Relaxed structures from a DFT study of La on Hf's site next to Mg on Hf's site in HfZrO4 (Pc)

They can include metastable forms and reference structures, such as a clean host or a free molecule. Learned potentials proposed many of the starting structures, and made any amorphous part.

A periodic cell (Hf22LaMgO96Zr24, charge -3), relaxed in r2SCAN:
144
Lattice="-5.2808 -10.1022 5.078 -5.2348 5.0511 -10.1561 5.2962 -5.0511 -10.1561" pbc="T T T"
Zr -0.112 -1.194 -17.78
O -1.371 -4.847 -16.487
O -1.364 0.182 -16.492
O -0.656 -2.188 -15.933
Hf -2.419 -6.218 -15.219
Hf 0.22 -3.882 -15.229
Hf -2.412 -1.191 -15.241
O -3.811 -5.229 -13.995
O -1.169 -4.858 -13.966
O -3.8 -0.176 -14.002
O -1.162 0.166 -13.972
O -4.547 -7.944 -13.39
O -1.936 -7.195 -13.375
O -4.552 -2.879 -13.385
O 0.733 -2.892 -13.407
O -1.88 -2.171 -13.432
Zr -2.756 -8.914 -12.674
Zr -5.392 -6.229 -12.684
Zr -0.122 -6.229 -12.681
Zr -2.761 -3.865 -12.698
Zr 2.525 -3.868 -12.694
Zr -0.105 -1.184 -12.697
Zr -2.769 1.148 -12.695
O -3.913 -5.345 -11.477
O -4.015 -10.305 -11.413
O -1.389 -9.918 -11.408
O 1.272 -5.23 -11.419
O -1.338 -4.826 -11.414
O 3.9 -4.827 -11.408
O -3.96 -0.197 -11.422
O -1.337 0.212 -11.423
O -6.134 -1.893 -11.019
O -0.692 -7.232 -10.86
O 1.969 -2.86 -10.859
O -3.183 -2.795 -10.939
O -3.321 2.196 -10.864
O -3.304 -7.954 -10.811
O -5.953 -7.262 -10.847
O -0.618 -2.14 -10.842
Hf -2.429 -11.279 -10.159
Hf -5.068 -8.938 -10.151
Hf 0.221 -8.943 -10.166
Hf -2.442 -6.201 -10.166
Hf 2.854 -6.22 -10.152
Hf 0.212 -3.865 -10.164
Hf -2.403 -1.141 -10.169
Hf -5.09 1.153 -10.175
La -5.216 -3.714 -10.137
O -3.82 -10.313 -8.888
O -1.204 -9.901 -8.902
O 1.452 -5.232 -8.903
O -1.172 -4.863 -8.909
O 4.084 -4.846 -8.882
O -3.835 -0.2 -8.898
O -6.487 0.232 -8.898
O -1.187 0.213 -8.888
O -3.775 -5.297 -8.811
O -6.581 -5.004 -8.786
O -1.904 -2.167 -8.351
O -1.918 -12.259 -8.331
O -4.566 -7.967 -8.319
O 0.719 -7.935 -8.345
O -7.182 -7.306 -8.336
O -1.912 -7.228 -8.331
O 3.321 -7.19 -8.301
O 0.713 -2.89 -8.326
O -7.091 -2.265 -8.311
O -4.56 2.154 -8.292
O -4.475 -2.832 -8.036
Zr 2.486 -8.958 -7.673
Zr -0.115 -11.264 -7.643
Zr -2.762 -8.924 -7.631
Zr -5.403 -6.256 -7.591
Zr -0.136 -6.24 -7.639
Zr -8.04 -3.886 -7.608
Zr -2.761 -3.868 -7.589
Zr 2.502 -3.88 -7.628
Zr -0.146 -1.183 -7.62
Zr -5.457 -1.135 -7.602
Zr -2.78 1.177 -7.614
O 1.242 -5.261 -6.357
O -1.371 -4.874 -6.365
O -3.994 -10.298 -6.339
O 1.251 -10.29 -6.346
O -1.375 -9.904 -6.349
O -9.28 -5.232 -6.32
O -4.027 -5.244 -6.315
O -6.647 -4.851 -6.29
O -4.021 -0.195 -6.321
O -1.407 0.186 -6.333
O -0.681 -12.276 -5.778
O -3.349 -7.914 -5.813
O 1.935 -7.922 -5.776
O -5.969 -7.238 -5.757
O -0.702 -7.24 -5.81
O -8.59 -2.862 -5.751
O 1.925 -2.899 -5.798
O -0.71 -2.202 -5.785
O -3.33 2.177 -5.763
O -5.956 -2.142 -5.702
O -3.272 -2.916 -5.648
Hf 0.19 -13.969 -5.072
Hf -2.422 -11.264 -5.074
Hf -5.06 -8.934 -5.083
Hf 0.191 -8.914 -5.07
Hf -7.714 -6.227 -5.059
Hf -2.457 -6.219 -5.11
Hf -5.074 -3.861 -5.069
Hf 0.184 -3.897 -5.096
Hf -2.439 -1.177 -5.049
O -1.249 -4.856 -3.885
O -3.832 -10.288 -3.807
O -1.183 -9.924 -3.827
O -3.854 -5.265 -3.82
O -9.099 -5.238 -3.801
O -6.468 -4.844 -3.786
O -3.838 -0.186 -3.806
O -1.212 0.196 -3.799
O -1.958 -7.242 -3.354
O -1.934 -12.296 -3.284
O -4.603 -7.935 -3.267
O 0.682 -2.886 -3.276
O -7.224 -7.207 -3.235
O -4.597 -2.875 -3.236
O -1.945 -2.125 -3.193
Zr -2.827 -8.87 -2.495
Zr -5.4 -6.21 -2.523
Zr -0.235 -6.171 -2.538
Zr -2.794 -3.884 -2.527
Zr -0.154 -1.189 -2.515
O -1.246 -4.532 -1.405
O -1.545 -10.064 -1.332
O -4.068 -5.173 -1.302
O -4.101 -10.34 -1.24
O -3.383 -7.975 -0.717
O -5.988 -7.23 -0.692
O -3.347 -2.833 -0.683
O -0.655 -2.079 -0.594
Hf -2.51 -11.323 0.021
Hf -5.076 -8.922 -0.001
Mg -2.545 -6.286 0.112
O -3.897 -10.324 1.276
O -3.903 -5.256 1.263
O -4.582 -7.951 1.847
